{"formula": "Na2SrCoO4(1 0 0) surface", "sg": "I-4", "case": "14.2 Å film", "xc": "r2SCAN+rVV10", "magnetic moment [μB/atom]": 0.4}
{"formula": "FeCo3Ni2", "sg": "C2/m", "case": "(100) surface, 10.4 Å film", "xc": "PBEsol", "magnetic moment [μB/atom]": 1.5}
{"formula": "FeSb2 (iron diantimonide)", "sg": "Pnnm", "case": "(0 0 1) surface plane, 4.7 Å film", "xc": "PBEsol", "magnetic moment [μB/atom]": 0.5}
{"formula": "HfCrRuAl(1 1 0) surface", "sg": "F-43m", "case": "6.6 Å film", "xc": "PBEsol", "magnetic moment [μB/atom]": 0.7}
{"formula": "RuIrCo4(0 1 0) surface", "sg": "Amm2", "case": "3.9 Å film", "xc": "PBEsol", "magnetic moment [μB/atom]": 1.3}
{"formula": "NiWO4 (nickel tungstate)", "sg": "P2/c", "case": "(0 1 0) surface plane, 5.6 Å film", "xc": "vdW-DF", "remark": "not the ground state", "magnetic moment [μB/atom]": 0.3}
{"formula": "double perovskite MgNd2TiO6(0 1 0) surface", "case": "5.6 Å film", "xc": "PBEsol", "magnetic moment [μB/atom]": 0.6}
{"formula": "Ta2Fe3Co", "case": "(10-10) surface slab, about 12 Å thick (on the ordered crystal's own axes)", "xc": "vdW-DF2", "magnetic moment [μB/atom]": 0.5}
{"formula": "NbMoCo4(10-10) surface", "sg": "P-3m1", "case": "12.1 Å film", "xc": "PBEsol", "remark": "doubtful", "magnetic moment [μB/atom]": 0.2}
{"formula": "Mn2Zn5", "case": "(001) film, about 10 Å thick ({11-23} on the underlying hexagonal axes), with Cr for the outermost Mn", "xc": "LDA", "magnetic moment [μB/atom]": 0.9}
{"formula": "FeCoPt(1 0 0) surface", "sg": "I4mm", "case": "6.7 Å film", "xc": "HSE06", "magnetic moment [μB/atom]": 1.9}
{"formula": "La2FeSnO6", "sg": "R-3", "case": "(11-20) surface, 5.8 Å film", "xc": "PBEsol", "remark": "not the ground state", "magnetic moment [μB/atom]": 0.4}
{"formula": "ZrCrMo5P4", "sg": "Amm2", "xc": "PBEsol", "magnetic moment [μB/atom]": 0.2}
{"formula": "NiC2N2S2", "sg": "C2/m", "xc": "BEEF-vdW", "magnetic moment [μB/atom]": 0.3}
{"formula": "MnNi2Al3", "sg": "P4/mmm", "case": "(110) surface, 5.9 Å film", "xc": "HSE06", "magnetic moment [μB/atom]": 0.6}
{"formula": "AgCuF3(0 0 1) surface", "sg": "Pnma", "case": "11.0 Å film", "xc": "r2SCAN", "remark": "doubtful", "magnetic moment [μB/atom]": 0.2}
{"formula": "HfCrS2Te2", "sg": "P2/m", "case": "2D sheet, 1 layer", "xc": "HSE06", "magnetic moment [μB/atom]": 0.4}
{"formula": "CoPd2", "sg": "C2/m", "xc": "HSE03", "magnetic moment [μB/atom]": 0.9}
{"formula": "Fe3GaSi2", "sg": "P6/mmm", "xc": "HSE06", "magnetic moment [μB/atom]": 1.0}
{"formula": "RuAgCu2", "case": "(11-20) film, about 8 Å thick, with Mg for the outermost Ag", "xc": "LDA", "magnetic moment [μB/atom]": 0.0}
{"formula": "BaV2F6(11-20) surface", "sg": "P-31m", "case": "5.5 Å film", "xc": "PBEsol", "remark": "not the ground state", "magnetic moment [μB/atom]": 0.7}
{"formula": "FeSn", "case": "(10-11) film, about 8 Å thick", "xc": "HSE06", "magnetic moment [μB/atom]": 1.3}
{"formula": "HfMn4As2", "sg": "P4_2/mnm", "xc": "PBEsol", "remark": "doubtful", "magnetic moment [μB/atom]": 0.1}
{"formula": "GdTlSe2", "sg": "R-3m", "case": "(11-20) surface, 4.1 Å film", "xc": "PBEsol", "magnetic moment [μB/atom]": 1.8}